Crystal; Space group; Case; Method; Remark; Magnetic moment per atom [μB per atom]
IrCoCuAl; -; (110) film, about 8 Å thick, with Ru for the outermost Al; HSE03; -; 0.84
hexagonal Y3MnAl3Ge2; P-62m; (10-10) face, 11.9 Å film; r2SCAN; not the ground state; 0.34
trigonal LaRuSbO6; P312; (11-20) face, 10.5 Å film; r2SCAN; -; 0.11
cubic TiRhCoSn; F-43m; -; rVV10; not the ground state; 0.48